Task: estimate the ωB97M-V/SMD//B3LYP-D4 with no outer waters result for [Zr(C₆H₅O₇)(H₂O)₅]+ in water (square antiprismatic, singlet, ligand bound by 1 alcohol O and 2 carboxyl O, protonated at carboxyl O; ligand, in any protonation state: citrate).
Answer: intrinsic atomic orbital charge on Zr 1.77 e, intrinsic atomic orbital charge on the citrate ligand -1.72 e, mean intrinsic atomic orbital charge per water ligand 0.19 e and intrinsic atomic orbital charge on the most positive H 0.443 e

Q: What does ωB97M-V/SMD//B3LYP-D4 with no outer waters give for [Zr(C₆H₅O₇)(OH)₂(H₂O)₂]- (solvent: water) (capped octahedral, singlet, ligand bound by 1 alcohol O and 2 carboxyl O, protonated at carboxyl O; ligand, in any protonation state: citrate)?
A: The intrinsic atomic orbital charge on Zr is 1.72 e, the intrinsic atomic orbital charge on the citrate ligand is -2.06 e, the mean intrinsic atomic orbital charge per hydroxide ligand is -0.50 e, the mean intrinsic atomic orbital charge per water ligand is 0.17 e and the intrinsic atomic orbital charge on the most positive H is 0.437 e.